DFT results

- β-phase Si3N4(0001) with mixed surface termination, 6.0 NH2 plus 6.0 NH per nm², etch step (*N)2(*NH)SiF + FNO(g) → (*N)2SiF2 + *NH(NO) (FNO breaking the Si-N back bond (to *NH)), 1.50 nm² cell: HSE06-D3(BJ)//r²SCAN+rVV10 with a CCSD(T) cluster correction (remark: not checked against measurements) adsorption energy before reaction (negative if bound) -0.19 eV, reaction energy (from the separated reactants to the product) 0.81 eV
- clean C54-TiSi2(001) slab, In atom (bonded to 3 C, and to 2 Si of the surface) of intact adsorbed InMe3, coverage 0.64 per nm²: PBEsol ΔSCF on r²SCAN+rVV10 geometries (remark: not checked against measurements; the thin slab distorts; the surface is metastable, as it has a lower form; at best metastable, as a reacted form is lower) core-level In 3d5/2 binding-energy shift (relative to In bonded to 3 C in gaseous InMe3, after adding the adsorbate-free surface's work function) -2.84 eV
- otherwise H-covered (0001) surface of 4H-SiC, reaction CH3Cl(g) → CH3* + Cl* (dissociative adsorption) at two neighbouring top atoms (bare Si and bare Si), 0.98 nm² cell: r²SCAN+rVV10 Bader charge of the reacting C atom at the transition state 0.05 e, Bader charge of the reacting Cl atom at the transition state -0.47 e
- tetragonal PbTiO3, Ru_i: DD-RSH-CAM (remark: a lower state may be missing; this method missed its lab check on levels) zero phonon line (electron capture at charge +2) 2.13 eV, relaxation energy (electron capture at charge +2) 0.58 eV, mean phonon energy (electron capture at charge +2) 47 meV, lower bound on the Huang Rhys factor (electron capture at charge +2) 12.4, classical barrier to nonradiative capture (electron capture at charge +2) 1.04 eV, emission peak if radiative (electron capture at charge +2) 1.55 eV
- N/bcc-Mo(100) (8.2 atoms nm⁻², randomly deposited, then annealed), mean of 2 samples, 159 Å² surface cell: PBEsol + Boltzmann transport (remark: the same calculation in r2SCAN missed its lab check; the bare face reconstructs in this cell) diffuseness 1 - p of electron scattering (share of drift momentum lost, 0 if specular) 0.658, added resistivity times thickness per surface of a thick film 8.07 μΩ cm nm
- gaseous Rh(EtCp)(cod), name: (1,5-cyclooctadiene)(ethylcyclopentadienyl)rhodium: ωB97M-V//ωB97X-D3(BJ) C 2p share of the orbital emptied by vertical ionization 70 %, Rh 4d share of the orbital emptied by vertical ionization 22 %, H 1s share of the orbital emptied by vertical ionization 4 %, root-mean-square radius of the orbital emptied by vertical ionization 2.2 Å
- ZrO2 (polar orthorhombic Pca2₁) doped with Sb on 6.25% of the cation sublattice and charge-balanced by vacancies on 1.56% of O sites, stress-free, one quasi-random Zr30Sb2O63 cell, lowest unconstrained path found for polarization reversal in 32 formula units: r²SCAN+rVV10 (remark: not checked against measurements) switching barrier 34.8 meV per formula unit
- a-In–Ga–Zn–O with cation ratio In:Ga:Zn = 5:1:6, In atom (bonded to 5 O at 2.07 to 2.18 Å), defect-free, quenched sample 4: r2SCAN meta-GGA (remark: such values missed their lab check, which had only other elements; a learned potential made the glass) quadrupole coupling C_Q of ¹¹⁵In 229 MHz, field-gradient asymmetry η 0.38